First-principles data

## CuBaSiTe$_{3}$ (Pc)
an optimally tuned hybrid (PBE-based, with a spin-orbit correction) results
calculated excess of the least direct gap over the band gap, by the optimally tuned hybrid: 0.12 eV

## MgHgTe2 (R3m)
r²SCAN results
lattice thermal conductivity in its best direction at 300 K by the Boltzmann equation in r2SCAN: 2.04 W/(m K)